When orthorhombic O3 Sr1 [Aea2, #41] is calculated with optB88-vdW, the cell volume per atom is 14.6 Å^3/atom.
When hexagonal Au1 Ca2 P2 Pt1 [P$\bar{6}$m2, #187] is calculated with HISS+SOC, the lowest optical phonon frequency at Γ (imaginary shown as negative) is 56.00 cm-1.
When orthorhombic In2 P3 S3 Tl3 [Pmm2, #25] is calculated with PET-OMat-S (machine-learned potential), the cell volume per atom is 29.1 Å^3/atom.
We ran hybrid DFT (HSE06) on monoclinic Al3 P4 Zn5 [Cm, #8] (remark: doubtful) and found that its enthalpy of mixing ΔH$_{mix}$ from the P$\bar{3}$m1 end members Al$_2$P and Zn$_2$P is 14.22 meV/atom.
When Sn3As2SeS5 [P1] is calculated with DFT (PBEsol), the maximum zone-centre vibrational frequency of the computational cell is 344.6 cm-1 and the enthalpy of mixing ΔH$_{mix}$ from the P$\bar{3}$ end members Sn$_3$As$_2$S$_6$ and Sn$_3$As$_2$Se$_6$ is 0.369 meV/atom.
We ran DFT (r2SCAN) on cubic Au1 O6 Sc1 Sr2 [Fm$\bar{3}$m, #225] (cell parameters taken from Ba$_2$ScAuO$_6$) (remark: without LO-TO splitting) and found that its highest Γ-point phonon frequency is 723 cm-1.
We ran DFT (PBEsol) on orthorhombic Au3 Fe1 [Pmmn, #59] and found that its crystal density is 16.91 g/cm^3, its mean nearest-neighbour distance is 2.755 Å, its a is 4.644 Å, its lattice parameter b is 5.688 Å, its c is 4.809 Å and its Fe-site bond length averaged over the 12 nearest neighbours is 2.816 Å.
When tetragonal Ag1 Cu1 Ge1 S4 Zn1 [I$\bar{4}$, #82] (shear strain of +2.25% between the [110] and [001] directions) is calculated with hybrid DFT (HSE06), the lowest optical phonon frequency at Γ (imaginary shown as negative) is 61.28 cm-1.
When L10 PdCu [P4/mmm] is calculated with DFT (PBEsol), the Poisson's ratio ν$_H$ in the Hill approximation is 0.371.
When orthorhombic Al2 In1 Mg3 Y6 [Immm, #71] is calculated with hybrid DFT (HSE06), the E$_{form}$ is -0.39 eV atom⁻¹.
We ran HSE12 on tetragonal Ge1 V1 Zr1 [P4/nmm, #129] and found that its cell volume per atom is 16.6 Å^3/atom.
When rhombohedral Al2 As2 Ca1 [R$\bar{3}$m, #166] is calculated with DFT (r2SCAN), the lowest optical phonon frequency at Γ (imaginary shown as negative) is 92.46 cm-1, the average lattice thermal conductivity at room temperature is 14.73 W m⁻¹ K⁻¹, the lattice contribution to the thermal conductivity normal to the c axis at room temperature is 15.60 W m⁻¹ K⁻¹, the lattice thermal conductivity κ$_L$ along c at room temperature is 12.99 W m⁻¹ K⁻¹ and the κ$_l$,avg (300 K, no isotope scattering) is 14.82 W m⁻¹ K⁻¹.
When trigonal Bi1 Cs1 F6 Zn1 [P312, #149] is calculated with DFT (PBEsol) (remark: without LO-TO splitting), the highest Γ-point phonon frequency is 427 cm-1.
When monoclinic Ni1 O6 V2 [C2/m, #12] is calculated with LC-ωPBE, the calculated bandgap energy is 8.44 eV.
We ran B3LYP on tetragonal In1 N3 Sc2 [I4/mmm, #139] ((001)-plane biaxial strain: +1.5%) and found that its calculated lowest direct bandgap is 2.095 eV.
We ran DFT (r2SCAN) on tetragonal Pd1 Si3 Sr1 [I4mm, #107] and found that its DOS within ~0.2 eV of E$_F$ is 0.317 states/eV per atom, its G$_{Hill}$ is 46.58 GPa, its Hill Young's modulus E$_H$ is 119.8 GPa, its elastic stiffness c11 is 138.6 GPa, its elastic stiffness c12 is 64.17 GPa and its elastic stiffness c13 is 71.27 GPa.